Calculated properties

formula, space group, case, measured, functional, remark, result
bct tin, "I4/mmm, #139", -, "Sn (α, Fd-3m): band gap = 0.0 eV (0 K)", r2SCAN+rVV10, -, calculated band gap 0.00 eV
LaYO3, Ibca, -, -, HSE06 hybrid DFT, -, lattice thermal conductivity along the most conductive direction at room temperature from the Boltzmann transport equation with HSE06 6.04 W m⁻¹ K⁻¹
lutetium tungsten oxide Lu2WO6, "P42/mnm, #136", -, -, TASK, -, calculated direct–fundamental bandgap difference (TASK) 0.00 eV
ordered Mg0.5Zn0.5Se, "P-4m2, #115", carriers: electrons, -, "PBEsol, with the gap widened to HSE06's", -, electronic part of the relative permittivity after widening the bandgap to that of HSE06 5.0; static permittivity ε_s (HSE06-corrected band gap) 7.8
niobium telluride NbTe5, "Cmcm, #63", -, -, rev-vdW-DF2, -, formation energy -0.20 eV atom⁻¹
Pb2OSe, "P4/nmm, #129", (001)-oriented surface, -, r2SCAN meta-GGA, -, surface energy per unit area 0.05 J/m^2
Be2Si2As3P, C2, "temperature: 300, mass of: Si, mass: 72.6", -, "Boltzmann equation in r2SCAN, with Si's mass set to 72.6", -, "r2SCAN Boltzmann-transport lattice thermal conductivity κ_lat at room temperature, averaged over x, y and z, with the mass of one element artificially changed 54.02 W m⁻¹ K⁻¹; largest principal value of the r2SCAN BTE lattice thermal conductivity tensor at room temperature with the mass of one element artificially altered 55.53 W m⁻¹ K⁻¹; smallest principal component of the lattice thermal conductivity tensor at room temperature from the Boltzmann transport equation with r²SCAN and a modified mass for one element 53.04 W m⁻¹ K⁻¹; r2SCAN-BTE phonon thermal conductivity anisotropy factor (highest/lowest direction) at room temperature after changing the atomic mass of one element 1.05; isotopically pure average lattice thermal conductivity at room temperature (r2SCAN, BTE, one element's mass changed) 55.81 W m⁻¹ K⁻¹; mean relative phonon linewidth at room temperature (BTE, r2SCAN, one element's mass changed) 0.28 %"
intermetallic Y2CoIn8, "P4/mmm, #123", (101)-oriented surface, -, r2SCAN meta-GGA, -, E_vac − E_F 3.87 eV
rucklidgeite (PbBi2Te4), -, "temperature: 600, bands: hse06, carriers: holes, doping: 19", -, strained cells' stresses (r2SCAN+rVV10), -, AMSET input longitudinal modulus 62 GPa
Ba3In2O5F2, "I4/mmm, #139", (001)-oriented surface, -, r2SCAN meta-GGA, -, ionization potential (IP) 3.45 eV
magnesium ruthenium fluoride MgRuF6, "R-3, #148", -, -, r2SCAN meta-GGA, -, formation energy -2.68 eV atom⁻¹
barium uranium nitride Ba4UN4, "C2, #5", -, -, r2SCAN meta-GGA, the magnetic order is undecided, net magnetic moment μ 0.00 Bohr magnetons per atom
HfBe2, P6/mmm, (11-22) surface, -, r2SCAN meta-GGA, -, surface energy per unit area 2.33 J/m^2
Ca2AlCrO5, Ima2, -, -, Boltzmann equation in r2SCAN, without scattering by spins, "κ_ph anisotropy ratio (max/min, 300 K, r2SCAN-BTE) 1.19; lowest directional κ_L at room temperature (r2SCAN, phonon BTE) 4.57 W m⁻¹ K⁻¹; BTE-calculated mean phonon thermal conductivity κ_ph at room temperature using the r²SCAN functional 5.15 W m⁻¹ K⁻¹"
erbium gallium telluride Er4GaTe3, "Cmmm, #65", -, -, r2SCAN+rVV10, -, atomic volume 27.5 Å³ per atom
ordered In0.4Ga0.6, "R-3m, #166", -, -, r2SCAN meta-GGA, -, calculated band gap 0.00 eV
Al5C3N, "P63/mmc, #194", -, -, "PBEsol, with the gap widened to HSE06's", -, electronic part of the relative permittivity after widening the bandgap to that of HSE06 6.4; static permittivity ε_s (HSE06-corrected band gap) 17.2
LaIrPO, P4/nmm, (103) surface, -, r2SCAN meta-GGA, -, surface energy per unit area 0.97 J/m^2
aluminium telluride, "Cc, #9", -, -, DD-r2SCANH with spin-orbit coupling, -, lowest direct band-to-band transition energy minus band gap in DD-r2SCANH 0.20 eV
HfWO4, I41/amd, "temperature: 300, mass of: Hf, mass: 12.0", -, "Boltzmann equation in r2SCAN+U, with Hf's mass set to 12", -, "mean phonon Γ/ω at room temperature (r2SCAN+U BTE, atomic mass of one species altered) 2.31 %; coherence fraction κ_C/κ_L at room temperature (r2SCAN+U, BTE, one element's mass changed) 7.34 %; ratio of four-phonon to total scattering for heat-transporting modes at room temperature in an r2SCAN+U BTE calculation with the mass of one atomic species altered 3.0 %; phonon mean free path at 50% cumulative lattice thermal conductivity at room temperature (BTE, r2SCAN+U, one element's mass changed) 40.6 nm"
rubidium thallium bromide Rb2Tl2Br5, "Ima2, #46", -, -, r2SCAN+rVV10, -, mass per unit volume 4.44 g/cc; energy relative to competing phases 88 meV/atom; crystal binding energy relative to isolated atoms 2.80 eV atom⁻¹; density of states at the Fermi level 0.12 per eV per atom
intermetallic Li3YMg4, "Im-3m, #229", -, -, r2SCAN meta-GGA, -, mass per unit volume 1.78 g/cc; energy relative to competing phases 140 meV/atom; crystal binding energy relative to isolated atoms 1.89 eV atom⁻¹; density of states at the Fermi level 0.73 per eV per atom
Sr2GaSbO6, I4/m, -, -, "Kwant, on bands from HSE06 with spin-orbit coupling", or less, peak tunnelling current density under forward bias -6 log₁₀ of A/cm²; tunneling current density at 0.3 V reverse bias -6 log₁₀ of A/cm²
K2Cd3GeAs4, "P-3m1, #164", -, -, "r2SCAN, with independent particles", -, 193 nm k value of the film 2.10; thin-film refractive index (n) at λ = 193 nm 1.16; thickness needed to block 193 nm light to OD 3 53 nm